Relaxed structures from a DFT study of Cd on Ga's site at the Ga core of the 90° Shockley partial in GaAs (F-43m)

They can include metastable forms and reference structures, such as a clean host or a free molecule. Learned potentials proposed many of the starting structures, and made any amorphous part.

The defect in the dipole's cell (As288CdGa287, charge -1), relaxed in r2SCAN:
576
Lattice="19.6274 -19.6999 0.0151 21.968 19.6999 -0.0305 0 0 16.0337" pbc="T T T"
As 20.455 -16.827 0.047
Ga 22.736 -15.989 0.041
As 15.683 -13.541 0.029
As 22.631 -13.534 0.022
Ga 18.001 -12.719 0.027
Ga 24.906 -12.666 0.009
As 10.981 -10.263 0.032
As 17.97 -10.258 0.015
Ga 13.313 -9.431 0.009
Ga 20.286 -9.436 0.008
As 20.32 -6.978 0
Ga 8.63 -6.105 0.028
Ga 15.701 -6.147 0.001
As 36.238 -3.781 -0.007
As 8.578 -3.627 0.035
Ga 3.84 -2.874 0.044
As 38.26 -0.435 0.004
As 35.456 2.816 0.024
As 7.632 2.923 0.005
Ga 30.601 3.599 0.043
Ga 37.764 3.699 0.018
As 30.603 6.091 0.015
As 23.577 6.163 -0.012
Ga 32.94 6.943 0.007
Ga 18.981 6.985 -0.015
Ga 25.914 6.973 -0.007
As 19.015 9.435 -0.005
As 25.955 9.44 -0.002
Ga 14.438 10.226 0.005
Ga 21.319 10.258 -0.005
Ga 28.285 10.263 0.01
As 14.411 12.658 0.038
As 21.291 12.712 0.003
As 28.274 12.738 0.004
Ga 16.697 13.483 -0.011
Ga 23.595 13.536 0.003
As 23.502 15.992 0.009
Ga 18.864 16.801 0.002
As 3.526 -0.418 0.134
Ga 1.186 0.421 0.089
Ga 8.042 0.485 0.107
Ga 31.889 -3.007 0.153
As 32.452 -0.621 0.627
As 34.701 -0.605 1.788
Ga 11.086 0.683 1.845
As 12.254 -3.617 1.909
As 28.754 -0.466 1.883
Ga 24.304 0.424 1.912
As 16.991 -16.825 2.045
Ga 19.291 -15.993 2.045
As 19.173 -13.54 2.029
As 26.048 -13.487 2.002
Ga 14.468 -12.762 2.032
Ga 21.474 -12.716 2.023
As 14.465 -10.276 2.021
As 21.439 -10.261 2.01
As 28.306 -10.237 1.984
Ga 30.618 -9.488 1.988
Ga 9.816 -9.411 2.039
Ga 16.798 -9.447 2.02
Ga 23.738 -9.427 2.005
As 30.607 -7.068 1.986
As 16.838 -6.978 2.016
As 23.766 -6.978 1.993
As 9.829 -6.916 2.033
Ga 19.171 -6.158 2.004
Ga 26.071 -6.163 1.984
Ga 12.179 -6.097 1.969
As 19.292 -3.697 2
As 26.16 -3.71 1.97
Ga 35.111 -3.02 2.011
Ga 21.628 -2.861 1.981
Ga 28.469 -2.922 1.973
Ga 14.674 -2.84 1.999
As 14.985 -0.416 2.002
As 21.942 -0.412 1.964
Ga 17.327 0.404 1.965
Ga 39.288 0.42 2.027
As 4.256 2.874 2.03
As 17.66 2.857 1.972
As 24.624 2.87 1.967
As 10.909 3.07 1.965
Ga 34.155 3.552 2.016
Ga 19.981 3.692 1.979
Ga 27.009 3.655 1.975
Ga 6.493 3.78 2.003
Ga 13.232 3.83 1.975
As 27.085 6.129 1.989
As 34.1 6.059 2.006
As 13.25 6.249 2.002
As 20.109 6.151 1.989
Ga 29.436 6.931 2.024
Ga 8.699 7.039 1.953
Ga 15.567 6.987 1.992
Ga 22.426 6.981 1.992
As 15.578 9.422 2.007
As 22.472 9.441 2.001
As 29.461 9.421 2.012
Ga 17.869 10.251 2.002
Ga 24.791 10.266 2.003
As 17.831 12.697 2.01
As 24.776 12.729 2.009
Ga 20.12 13.525 2.005
Ga 27.097 13.565 2.013
As 20.014 15.977 2.01
Ga 22.296 16.812 2.007
As 21.989 19.27 2.023
Ga 32.898 -6.296 2.085
As 5.061 -3.668 2.051
Ga 7.385 -2.794 2.075
Ga 4.72 0.434 2.103
As 31.702 2.76 2.098
As 32.86 -3.875 2.179
As 7.14 -0.325 2.233
Ga 31.023 0.369 2.325
As 11.748 -0.433 3.872
As 25.335 -0.423 3.945
Ga 27.651 0.382 3.881
As 20.447 -16.833 4.047
Ga 22.731 -15.997 4.049
As 15.674 -13.558 4.034
As 22.618 -13.547 4.028
Ga 17.994 -12.733 4.029
Ga 24.902 -12.712 4.023
As 10.98 -10.278 4.037
As 17.969 -10.273 4.018
As 24.862 -10.269 4.008
Ga 27.154 -9.464 3.994
Ga 13.305 -9.415 4.022
Ga 20.284 -9.448 4.012
As 20.322 -6.99 4.001
As 27.152 -7.035 3.989
As 13.328 -6.927 4.004
Ga 29.464 -6.322 3.989
Ga 22.633 -6.154 3.994
Ga 15.683 -6.138 4.024
Ga 8.67 -6.041 4.047
As 29.453 -3.913 3.962
As 15.779 -3.675 4.03
As 22.747 -3.7 3.979
Ga 3.802 -2.88 4.04
Ga 18.147 -2.856 4
Ga 25.061 -2.874 3.969
Ga 11.145 -2.846 3.954
As 3.481 -0.421 4.04
As 18.429 -0.403 4.004
As 38.085 -0.434 3.967
Ga 1.144 0.412 4.034
Ga 20.804 0.418 3.978
Ga 35.684 0.391 3.983
As 28.144 2.816 4.001
As 35.412 2.843 4.014
As 14.272 2.884 3.969
As 21.125 2.867 3.976
As 7.561 3.011 4.033
Ga 16.577 3.694 3.987
Ga 23.47 3.693 3.975
Ga 37.748 3.681 4.007
Ga 9.81 3.881 4.025
As 16.673 6.147 3.999
As 23.586 6.156 3.989
As 9.833 6.29 3.968
Ga 32.94 6.925 4.018
Ga 12.134 7.048 4.005
Ga 18.976 6.972 3.996
Ga 25.924 6.972 3.992
As 19.007 9.426 4.005
As 25.968 9.444 4.001
As 12.128 9.465 3.998
Ga 14.443 10.209 4.02
Ga 21.309 10.254 4.004
Ga 28.3 10.279 4.013
As 21.275 12.709 4.011
As 28.306 12.766 4.013
Ga 16.684 13.508 4.021
Ga 23.579 13.531 4.008
As 23.472 15.986 4.011
Ga 18.844 16.816 4.007
As 36.217 -3.745 4.055
As 8.682 -3.53 4.061
Ga 14.069 0.42 4.055
Ga 30.569 3.606 4.095
As 30.59 6.092 4.054
As 14.422 12.629 4.055
Ga 31.675 -3.044 4.17
Ga 8.087 0.634 4.362
As 31.142 -0.641 4.588
Ga 10.281 0.631 5.475
As 28.866 -0.634 5.733
Ga 28.41 -3.031 5.949
As 10.942 2.956 5.947
As 16.956 -16.836 6.049
Ga 19.264 -16.013 6.046
As 19.158 -13.556 6.036
As 26.035 -13.495 6.042
Ga 14.504 -12.726 6.041
Ga 21.46 -12.731 6.032
As 14.485 -10.256 6.021
As 21.426 -10.275 6.019
As 28.298 -10.236 6.004
Ga 30.605 -9.465 6.018
Ga 9.819 -9.42 6.044
Ga 16.815 -9.447 6.023
Ga 23.723 -9.443 6.009
As 16.857 -6.987 6.01
As 23.746 -6.995 6
As 30.594 -7.047 6.018
As 9.829 -6.925 6.047
Ga 19.185 -6.159 6.003
Ga 26.049 -6.196 5.993
Ga 12.176 -6.085 6.027
As 26.108 -3.753 5.979
As 5.005 -3.712 6.038
As 19.31 -3.702 5.987
As 12.23 -3.594 6.034
Ga 21.644 -2.865 5.987
Ga 35.042 -2.898 6.047
Ga 7.303 -2.825 6.048
Ga 14.642 -2.799 6.046
As 21.948 -0.416 5.97
As 34.722 -0.448 6.028
Ga 17.314 0.417 6.045
Ga 24.28 0.429 5.965
Ga 39.23 0.403 6.003
As 4.226 2.873 6.045
As 17.685 2.864 5.995
As 24.608 2.875 5.985
Ga 13.232 3.75 5.984
Ga 20.006 3.689 5.987
Ga 26.977 3.681 5.983
As 20.117 6.149 5.997
As 27.074 6.146 6.003
As 34.151 6.134 6.024
As 13.256 6.19 5.987
Ga 8.69 7.037 5.988
Ga 15.559 6.98 6.007
Ga 22.433 6.973 5.995
Ga 29.423 6.953 6.042
As 15.574 9.418 6.026
As 22.468 9.431 6.004
As 29.456 9.433 6.025
Ga 24.785 10.247 6.006
Ga 17.866 10.251 6.01
As 17.828 12.698 6.023
As 24.755 12.707 6.009
Ga 20.113 13.539 6.012
Ga 27.069 13.532 6.011
As 20.006 15.994 6.016
Ga 22.29 16.824 6.013
As 21.983 19.282 6.006
Ga 32.892 -6.273 6.062
As 32.839 -3.858 6.12
As 6.755 -0.411 6.131
Ga 4.477 0.412 6.09
As 31.886 2.835 6.098
Ga 34.228 3.665 6.056
Ga 6.477 3.767 6.058
As 14.92 -0.342 6.188
Ga 32.388 0.425 6.352
As 10.175 -0.403 7.718
Ga 10.818 -2.797 7.939
As 25.482 -0.422 7.909
Ga 27.89 0.396 7.86
As 15.677 -13.555 8.049
As 22.613 -13.546 8.04
Ga 17.996 -12.734 8.044
Ga 24.887 -12.681 8.031
As 17.972 -10.275 8.029
As 24.859 -10.243 8.019
Ga 13.314 -9.44 8.03
Ga 20.285 -9.444 8.024
Ga 27.155 -9.435 8.004
As 13.358 -6.964 8.006
As 20.323 -6.985 8.012
As 27.163 -7.005 8.004
Ga 15.706 -6.16 8.011
Ga 22.636 -6.152 8.007
Ga 29.463 -6.23 8.014
Ga 8.597 -6.135 8.049
As 29.479 -3.809 7.989
As 15.835 -3.703 7.995
As 22.757 -3.693 7.994
As 36.195 -3.731 8.046
Ga 18.192 -2.875 7.998
Ga 25.077 -2.862 7.988
As 18.536 -0.43 7.98
As 38.182 -0.43 8.036
Ga 20.855 0.42 7.973
As 28.182 2.842 7.963
As 35.432 2.802 8.045
As 7.63 2.883 8.024
As 21.136 2.87 7.994
As 14.359 3.013 8.004
Ga 23.472 3.701 7.993
Ga 37.736 3.681 8.037
Ga 9.863 3.8 7.96
Ga 16.644 3.762 8.002
As 30.601 6.09 8.04
As 9.837 6.229 7.972
As 16.71 6.196 8.01
As 23.581 6.158 8.004
Ga 32.944 6.929 8.036
Ga 12.136 7.007 7.989
Ga 19.004 7.003 8.003
Ga 25.915 6.964 8.011
As 12.133 9.433 7.992
As 19.022 9.449 8.012
As 25.948 9.428 8.016
Ga 14.43 10.237 8.028
Ga 28.275 10.245 8.031
Ga 21.322 10.268 8.008
As 21.283 12.721 8.013
As 28.25 12.712 8.023
Ga 16.67 13.528 8.019
Ga 23.586 13.538 8.014
As 23.482 15.992 8.015
Ga 18.832 16.817 8.022
As 20.427 -16.837 8.056
Ga 22.707 -16.001 8.054
As 10.983 -10.275 8.052
As 8.509 -3.674 8.056
Ga 31.746 -2.993 8.119
Ga 3.814 -2.875 8.054
As 3.469 -0.423 8.13
Ga 35.812 0.326 8.106
Ga 1.127 0.407 8.07
Ga 7.893 0.402 8.12
Ga 30.596 3.599 8.077
As 14.397 12.669 8.064
Ga 13.873 0.631 8.249
As 32.233 -0.683 8.447
Ga 11.649 0.631 9.334
As 12.25 -3.58 9.883
As 28.737 -0.476 9.948
Ga 24.328 0.42 9.929
As 10.974 2.951 9.93
As 19.17 -13.546 10.049
As 26.043 -13.5 10.016
Ga 21.468 -12.721 10.042
As 14.469 -10.284 10.039
As 21.434 -10.265 10.03
As 28.303 -10.234 9.999
Ga 16.804 -9.462 10.031
Ga 30.614 -9.469 10.001
Ga 23.731 -9.429 10.025
As 30.609 -7.052 10.001
As 16.85 -6.998 10.019
As 23.757 -6.979 10.015
As 9.834 -6.912 10.044
Ga 19.18 -6.164 10.017
Ga 26.059 -6.166 10.008
Ga 12.182 -6.068 9.972
As 19.311 -3.704 10.009
As 26.146 -3.715 10.001
Ga 21.645 -2.86 9.998
Ga 28.452 -2.928 9.995
Ga 14.695 -2.824 9.975
As 15.225 -0.411 9.981
As 21.972 -0.412 9.973
Ga 17.509 0.413 10.006
Ga 39.311 0.409 10.035
As 4.237 2.869 10.04
As 17.715 2.871 10.002
As 24.632 2.869 9.989
Ga 20.019 3.703 10.003
Ga 27.014 3.655 9.997
Ga 6.483 3.759 9.993
Ga 13.219 3.84 9.985
As 34.105 6.041 10.034
As 27.089 6.129 10.009
As 20.126 6.159 10.006
As 13.272 6.257 10.007
Ga 8.693 7.041 9.963
Ga 15.578 7.007 10.013
Ga 22.437 6.987 10.009
As 15.583 9.439 10.025
As 22.474 9.445 10.014
As 29.465 9.418 10.034
Ga 17.872 10.266 10.015
Ga 24.79 10.266 10.018
As 17.831 12.71 10.018
As 24.766 12.728 10.021
Ga 20.12 13.535 10.018
Ga 27.083 13.558 10.03
As 20.015 15.982 10.016
Ga 22.295 16.814 10.02
As 22.012 19.272 10.043
As 16.981 -16.834 10.064
Ga 19.276 -16.002 10.062
Ga 14.467 -12.769 10.054
Ga 9.82 -9.408 10.056
Ga 32.888 -6.219 10.096
As 32.857 -3.798 10.144
As 5.034 -3.679 10.063
Ga 7.35 -2.807 10.102
Ga 35.098 -2.829 10.06
As 34.654 -0.442 10.096
Ga 4.657 0.424 10.12
As 31.722 2.728 10.108
Ga 34.179 3.522 10.063
Ga 29.442 6.926 10.052
As 7.036 -0.351 10.261
Ga 31.052 0.322 10.279
As 11.796 -0.367 11.641
Ga 11.198 -2.756 11.941
Ga 27.634 0.39 11.916
Ga 35.968 0.378 11.931
Ga 9.846 3.848 11.936
As 22.622 -13.546 12.047
Ga 18.004 -12.722 12.05
Ga 24.906 -12.711 12.031
As 17.975 -10.264 12.039
As 24.865 -10.267 12.025
Ga 27.158 -9.457 12.008
Ga 13.304 -9.41 12.031
Ga 20.288 -9.441 12.032
As 20.323 -6.985 12.024
As 27.158 -7.029 12.009
As 13.33 -6.92 12.005
Ga 29.468 -6.306 12.003
Ga 15.693 -6.154 12.013
Ga 22.633 -6.149 12.018
As 29.47 -3.898 11.983
As 15.805 -3.701 11.995
As 22.747 -3.696 12.009
As 36.246 -3.736 12.031
Ga 18.17 -2.865 12.008
Ga 25.063 -2.872 12.002
As 18.537 -0.42 12.039
As 25.325 -0.421 11.984
Ga 14.11 0.383 11.962
Ga 20.872 0.42 12.003
As 28.148 2.816 12.023
As 14.285 2.871 11.962
As 21.142 2.873 12.006
As 7.579 3.003 12.022
Ga 16.578 3.692 11.997
Ga 23.48 3.701 11.997
Ga 37.759 3.696 12.034
As 16.682 6.148 12.011
As 23.592 6.164 12.008
As 9.844 6.27 11.955
Ga 32.944 6.924 12.033
Ga 18.982 6.974 12.009
Ga 25.928 6.981 12.009
Ga 12.133 7.067 11.992
As 19.013 9.426 12.014
As 12.13 9.483 12.005
As 25.972 9.453 12.017
Ga 14.442 10.238 12.031
Ga 21.313 10.257 12.019
Ga 28.305 10.29 12.029
As 21.281 12.711 12.022
As 28.314 12.778 12.026
Ga 16.695 13.525 12.029
Ga 23.583 13.534 12.025
As 23.478 15.989 12.027
Ga 18.881 16.816 12.033
As 20.447 -16.832 12.067
Ga 22.731 -15.998 12.062
As 15.691 -13.545 12.054
As 10.982 -10.277 12.054
Ga 8.681 -6.02 12.053
As 8.716 -3.507 12.058
Ga 3.808 -2.88 12.062
As 3.511 -0.419 12.101
As 38.295 -0.43 12.072
Ga 1.173 0.416 12.068
As 35.461 2.825 12.061
Ga 30.591 3.568 12.105
As 30.601 6.07 12.077
As 14.424 12.663 12.056
Ga 31.7 -3.027 12.163
Ga 8.079 0.617 12.325
As 31.221 -0.627 12.645
Ga 10.363 0.705 13.263
As 28.901 -0.602 13.748
As 10.95 2.997 13.918
As 21.435 -10.264 14.039
As 14.485 -10.245 14.036
As 28.312 -10.235 14.013
Ga 30.616 -9.453 14.032
Ga 16.814 -9.434 14.04
Ga 23.733 -9.433 14.026
As 16.85 -6.974 14.026
As 23.757 -6.985 14.021
As 30.612 -7.029 14.031
Ga 19.18 -6.156 14.025
Ga 26.063 -6.183 14.013
Ga 12.184 -6.071 14.027
As 19.302 -3.701 14.015
As 26.138 -3.74 14.007
As 12.259 -3.583 14.018
Ga 28.444 -2.994 13.965
Ga 21.636 -2.862 14.013
Ga 35.109 -2.914 14.027
Ga 14.684 -2.846 14.005
As 34.893 -0.453 13.952
As 15.018 -0.431 14.015
As 21.945 -0.414 14.021
Ga 17.355 0.406 14.026
Ga 24.266 0.437 13.998
As 17.669 2.858 14.012
As 24.61 2.881 14.009
Ga 19.991 3.69 14.008
Ga 26.978 3.692 13.997
Ga 6.497 3.778 14.039
Ga 13.238 3.795 13.952
As 20.114 6.15 14.014
As 34.157 6.143 14.042
As 13.254 6.226 13.973
As 27.075 6.156 14.02
Ga 8.709 7.032 13.979
Ga 15.56 6.989 14.011
Ga 22.431 6.977 14.012
As 15.579 9.427 14.03
As 22.471 9.436 14.021
As 29.46 9.439 14.038
Ga 17.874 10.244 14.019
Ga 24.79 10.256 14.023
As 17.846 12.686 14.021
As 24.766 12.718 14.027
Ga 20.131 13.529 14.033
Ga 27.085 13.546 14.027
As 20.035 15.979 14.036
Ga 22.316 16.819 14.042
As 16.986 -16.828 14.076
Ga 19.286 -15.998 14.073
As 19.172 -13.542 14.058
As 26.05 -13.486 14.051
Ga 14.509 -12.715 14.052
Ga 21.472 -12.719 14.051
Ga 9.82 -9.409 14.056
As 9.839 -6.912 14.054
Ga 32.912 -6.255 14.077
As 32.885 -3.828 14.124
As 5.035 -3.695 14.057
Ga 7.354 -2.833 14.055
Ga 4.555 0.427 14.141
Ga 39.384 0.427 14.054
As 31.929 2.803 14.129
As 4.248 2.88 14.059
Ga 34.263 3.677 14.056
Ga 29.427 6.954 14.05
As 22.084 19.282 14.069
As 6.878 -0.404 14.191
Ga 32.628 0.415 14.353
As 10.631 -0.32 15.721
As 25.468 -0.417 15.931
Ga 27.869 0.409 15.85
Ga 9.858 3.825 15.929
As 24.881 -10.225 16.032
Ga 27.183 -9.417 16.016
As 13.354 -6.955 16.018
As 27.205 -6.974 16.018
Ga 29.512 -6.182 16.028
Ga 22.636 -6.15 16.025
As 15.813 -3.69 16.024
As 22.754 -3.692 16.016
As 29.569 -3.731 16.01
Ga 18.169 -2.874 16.021
Ga 25.075 -2.857 16
Ga 10.927 -2.794 15.982
As 18.48 -0.426 16.02
Ga 20.811 0.422 16.01
Ga 35.945 0.372 15.957
Cd 13.586 0.473 15.977
As 28.182 2.849 15.974
As 21.12 2.87 16.013
As 14.243 3.003 15.992
Ga 16.556 3.718 16.007
Ga 23.461 3.706 16.01
As 9.847 6.246 15.983
As 16.682 6.165 16.016
Ga 12.15 7.009 15.996
As 12.138 9.433 16.007
